Calculated properties

At the PBE level, IrPt in P4/mmm shows a density of states within about 0.2 eV of the Fermi level of 1.425 states/eV per atom and a mean Fermi velocity of 4.377 10⁵ m/s.
According to r2SCAN, cubic Zr2LaBaO6 in Fm-3m (remark: doubtful) has a density of states within about 0.2 eV of the Fermi level of 0.405 states/eV per atom.
At the PBE level, orthorhombic Ti4CN3 in Cmmm (-0.8% axial strain in the [001] direction) shows a density of states within about 0.2 eV of the Fermi level of 0.374 states/eV per atom, an energy relative to the unstrained cell of 0.932 meV/atom and a uniaxial stress, positive in tension of -3.663 GPa.
At the PBE level, orthorhombic NiSrBaO3 in Imm2 (remark: doubtful) shows a density of states within about 0.2 eV of the Fermi level of 0.300 states/eV per atom and a spin polarisation near the Fermi level of -22.17 %.
At the LDA level, tetragonal CoAl2 in I4/mmm shows a density of states within about 0.2 eV of the Fermi level of 0.481 states/eV per atom and a mean Fermi velocity of 3.295 10⁵ m/s.
According to PBEsol, Tl in P63/mmc (+1% biaxial strain in the (0001) plane, other dimensions held) has a density of states within about 0.2 eV of the Fermi level of 0.419 states/eV per atom, a mean Fermi velocity of 11.27 10⁵ m/s, an energy relative to the unstrained cell of 1.266 meV/atom and a mean in-plane stress, positive in tension of 0.710 GPa.
At the PBE+D4 level, GaS in Fm-3m shows a density of states within about 0.2 eV of the Fermi level of 0.412 states/eV per atom, a mean Fermi velocity of 8.856 10⁵ m/s and an energy relative to the P63/mmc structure of 181.9 meV/atom.
According to LDA, tetragonal Al2AgCo in P4/mmm (-3.6% equibiaxial strain in (001), other strain components zero) has a density of states within about 0.2 eV of the Fermi level of 0.514 states/eV per atom, a largest spin moment on one atom of 0.000 μB, an energy relative to the unstrained cell of 39.70 meV/atom and a mean in-plane stress, positive in tension of -14.93 GPa.
At the r2SCAN level, orthorhombic GePb3C3Sn in Pmm2 shows a density of states within about 0.2 eV of the Fermi level of 0.152 states/eV per atom.
According to LDA, Cr3Ge2 in P-6m2 has a density of states within about 0.2 eV of the Fermi level of 0.685 states/eV per atom, a shear modulus (Hill average) of 69.86 GPa, a Young's modulus (Hill average) of 188.6 GPa, an elastic constant C11 of 314.2 GPa, an elastic constant C12 of 185.5 GPa and an elastic constant C13 of 127.3 GPa.
According to optB88-vdW, orthorhombic InCu in Imma has a density of states within about 0.2 eV of the Fermi level of 0.301 states/eV per atom and a mean Fermi velocity of 10.45 10⁵ m/s.
At the MS2 level, PtSb4 in Ccce shows a density of states within about 0.2 eV of the Fermi level of 0.580 states/eV per atom.
According to r2SCAN, HfMnB in P-62m has a density of states within about 0.2 eV of the Fermi level of 0.312 states/eV per atom, a spin polarisation near the Fermi level of 8.60 % and a largest spin moment on one atom of 2.148 μB.
According to PBEsol, hexagonal Ru3YSi2 in P6/mmm (+3% equibiaxial strain in (10-10), other strain components zero) (remark: doubtful) has a density of states within about 0.2 eV of the Fermi level of 0.888 states/eV per atom.
At the r2SCAN level, hexagonal dinickel silicide shows a density of states within about 0.2 eV of the Fermi level of 0.537 states/eV per atom.
According to PW91, trigonal NbHf2N3 in P-3m1 has a density of states within about 0.2 eV of the Fermi level of 0.339 states/eV per atom.